{"compound": "bare Ru(0001)", "system": "reaction HfCp2Me2 → C12H15Hf* + H* (by C-H scission; HfCp2Me2 = bis(cyclopentadienyl)dimethylhafnium) at a full inhibitor layer of bis(dimethylamino)dimethylsilane (bound by SiMe2(NMe2)2 → SiC6H17N2* + ½ H2; 1.9 per nm²), 1.57 nm² cell, gas at 10 Pa", "method": "transition-state theory on optB88-vdW//r2SCAN+rVV10", "remark": "not checked against measurements; an unconfirmed saddle; assumes that the H is carried off; the inhibitors move aside, over an unknown barrier; with estimated vibrations", "log10 of the net rate per site in s⁻¹, ignoring competing reactions (150 °C)": -14.0, "log10 of the net rate per site in s⁻¹, ignoring competing reactions (250 °C)": -12.0, "log10 of the net rate per site in s⁻¹, ignoring competing reactions (350 °C)": -10.6}